Computed values

According to DFT (r2SCAN), orthorhombic strontium monogermanide (space group P2_12_12_1, orthorhombic) (temperature: 300) has a κ_ph ∥ c (300 K, BTE, r2SCAN) of 1.73 W/m-K.

According to r2SCAN+rVV10, Na2AgSb (space group Cmcm) (temperature: 300) has a κ_ph ∥ c (300 K, BTE, r2SCAN) of 1.87 W/m-K.

At the DFT (r2SCAN) level, orthorhombic Cs2Ba2TiNb2O10 (space group Cmcm, orthorhombic) (temperature: 300) shows a κ_ph ∥ c (300 K, BTE, r2SCAN) of 0.98 W/m-K.

According to DFT (r2SCAN), orthorhombic bismuth sesquioxide (space group Pbcn, orthorhombic) (temperature: 300) has a κ_ph ∥ c (300 K, BTE, r2SCAN) of 2.98 W/m-K.

At the r2SCAN+rVV10 level, rock-salt strontium monoselenide (temperature: 300) shows a κ_ph ∥ c (300 K, BTE, r2SCAN) of 17.72 W/m-K.